First-principles data

* Ba2SrTi3O9 (space group No. 99), neutral O vacancy (site 3 of 6), 30-atom cell: LDA average outward breathing displacement of the defect's nearest neighbours 0.108 Å, maximum host-atom displacement 0.119 Å
* WTi3C4 (space group No. 166), P substituting for C (next to 3 Ti and 3 W), 1 in 16: PBEsol unit-cell parameter a 3.077 Å, unit cell dimension c 30.17 Å, mean distance between the dopant and its 6 nearest neighbours 2.360 Å, lattice volume change on a per-atom basis 3.334 %
* (100) ordered PdGe0.5Si0.5 surface (space group No. 31), 5.2 Å film: PBE electronic DOS in a window of about ±0.2 eV centered on the Fermi energy 0.376 states/eV per atom
* GeSb2Te4 (GST124) (space group No. 166), (10-11) slab, 7.3 Å film: PBEsol work function Φ 4.57 eV
* Hf3S4 (space group C2/m), (001) surface, 16.9 Å film: PBEsol electronic DOS in a window of about ±0.2 eV centered on the Fermi energy 0.484 states/eV per atom
* Au4O3S3 (space group C2): LDA lowest zone-center optical phonon frequency (negative if imaginary) 80.37 cm-1
* CuAl4 (space group No. 71), neutral Cu vacancy, 35-atom cell, Al-rich: PET-OMAD-S (machine-learned potential) ΔEf 0.70 eV
* VOClBr (space group Imm2): PBE+D3(BJ) computed bandgap 0.00 eV
* La2Ni2In (space group P4/mbm), (100) surface, 11.3 Å film: r²SCAN electronic DOS in a window of about ±0.2 eV centered on the Fermi energy 0.765 states/eV per atom
* KNa2N9 (space group C2/m): LDA (remark: doubtful: it includes the strain energy of another functional's geometry) NaN3–KN3 mixing energy (C2/m endmembers as reference) 3.722 meV per atom
* (110) ordered Sc0.5Al0.5N surface (space group No. 123), 15.0 Å film: LDA (remark: doubtful: it includes the strain energy of another functional's geometry) surface energy γ 1.30 J/m²
* ordered Hf0.5Zr0.5C (space group No. 166), neutral Hf-on-Zr antisite defect, 28-atom cell, from the pure elements: MACE-MPA-0 (machine-learned potential) ΔEf -0.28 eV
* breithauptite (nickel antimonide): PBEsol electronic DOS in a window of about ±0.2 eV centered on the Fermi energy 0.503 states/eV per atom, average Fermi velocity 6.155 10⁵ m/s
* Co2PtCu (space group Pmmm): PET-OMat-S (machine-learned potential) E_f 0.03 eV/atom
* BaZrO3 (barium zirconate) (space group No. 140), N substituting for O (6-fold site), 16.7% N: LDA net spin magnetic moment per cell 1 Bohr magnetons, maximum local spin moment 0.275 Bohr magnetons
* SrMgF4 (strontium magnesium fluoride) (space group No. 36), (010) slab, 7.4 Å film: PBE ionization potential (IP) 8.06 eV
* TaNbTiN3 (space group No. 143), neutral Ta-on-Ti antisite defect, 36-atom cell: PBEsol average outward breathing displacement of the defect's nearest neighbours 0.011 Å, maximum host-atom displacement 0.029 Å
* (110) ordered W0.5Mo0.5Si2 surface (space group No. 123), 6.8 Å film: PBE surface energy γ 2.20 J/m²
* ordered Sn0.5Ge0.5Se0.5Te0.5 (space group No. 160): revPBE computed direct band gap 0.487 eV
* (11-20) ordered Cd0.5Hg0.5S surface (space group No. 160), 4.1 Å film: HSE06@PBE computed direct band gap 2.489 eV
* Ni4CuAuIn6 (space group No. 71): PBE V/N 18.8 Å^3/atom
* K3Ta2NbO9 (space group No. 164), neutral O vacancy (next to 2 Ta), 30-atom cell, from the pure elements: MACE-MPA-0+D3(BJ) (machine-learned potential) ΔEf 5.35 eV
* LaMn2Li3 (space group No. 191), Lu substituting for La, 1 in 6: MACE-MPA-0 (machine-learned potential) substitution energy E_sub 0.06 eV
* MoAsF (space group R3m): LDA computed direct band gap 1.386 eV